First-principles data

Formula; Case; Functional; Remark; Adsorption energy before reaction (negative if bound) [eV]; Reaction energy (from the separated reactants to the separated products) [eV]; Reaction energy (from the separated reactants to the adsorbed products, before desorption) [eV]; Desorption energy of the gaseous product [eV]
α-cristobalite SiO2(101) at a single-silanol coverage of 4.9 groups/nm²; etch step (*O)SiF3 + H2O(g) → *OH + SiF3(OH)(g) (H2O breaking the last Si-O back bond), 1.63 nm² supercell; RPBE//r2SCAN+rVV10; not checked against measurements; -0.15; 0.10; -0.17; 0.27